Simulation summary

According to HSE06 hybrid DFT, CdCu₂SiTe₄ in I4̄ has a theoretical band gap of 1.4 eV. According to G0W0@r2SCAN (with r2SCAN's spin-orbit coupling added), selenious anhydride in P2₁ has a theoretical min. direct gap (G0W0, incl. SOC) of 5.48 eV and a theoretical G0W0+SOC direct–fundamental gap difference of 0.43 eV. At the r2SCAN meta-GGA level, PbCu₂₄Ge₇ in Imm2 shows a net magnetic moment μ of 0.0 Bohr magnetons per atom. According to r2SCAN meta-GGA, a (001)-oriented W₂Sr₃O₉ surface in C2/c has a H₂O adsorption energy at a metal or metalloid cation site of -0.78 eV, a CO adsorption energy at a metal or metalloid cation site of -0.28 eV and an E_ads(CO) − E_ads(H₂O) on a metal or metalloid ion of 0.50 eV. At the vdW-DF-cx level, NbSiSb in P4/nmm shows a density of 7.44 g cm⁻³, an energy above the convex hull of competing phases of -31 meV/atom and a total density of states (TDOS) at EF of 0.18 per eV per atom. At the r2SCAN meta-GGA level, a (310)-oriented NbHgO₃ surface in Pm3̄m (remark: perhaps lowered by a distortion) shows a surface energy σ of 0.3 J/m^2. At the r2SCAN+rVV10 level, Ga₁₂SbAs₂P₉ in Cm shows an atomic volume of 21 Å^3/atom. At the r2SCAN+rVV10 level, WNb₂O₈ in P2₁/m shows a compression modulus of 168 GPa. According to r2SCAN meta-GGA, diniobium pentoxide in P2₁/c has a density of 5.06 g cm⁻³, an energy above the convex hull of competing phases of 36 meV/atom and an atomisation energy per atom of 6.70 eV atom⁻¹. When Nb2O5 (phase not stated) is measured, the density is 4.7 g/cm³ and the cohesive energy is 6.79 eV per atom. According to r2SCAN meta-GGA, Mo₆Ti₃₀Na₂CsN₃₉ in P3̄ has an atomic volume of 10 Å^3/atom. According to a hydrogen-like model (on r2SCAN's band mass), Li on Mg's site in MgSnP2 in I-42d (remark: a hydrogen-like estimate) has an acceptor ionization energy ΔEA from the valence band edge of 0.05 eV and an ionisation energy of the defect's deepest level with respect to the closer band edge of 0.05 eV. According to r2SCAN+rVV10, Tl2S in Cmce has a net magnetic moment μ of 0.0 Bohr magnetons per atom. At the r2SCAN meta-GGA level, ScCo2Al in Fm-3m (remark: the magnetic order is undecided) shows a net magnetic moment μ of 0.0 Bohr magnetons per atom. According to r2SCAN meta-GGA, Ga2Nb11O18 in P-1 has an atomic volume of 13 Å^3/atom. At the r2SCAN meta-GGA level, α-tetraphosphorus heptasulfide shows an ε∞ (r2SCAN) of 4.85. At the HSEsol level, MgPH in Ama2 shows a theoretical minimum direct energy gap of 3.02 eV, a density of 1.81 g cm⁻³ and an energy above the convex hull of competing phases of 37 meV/atom.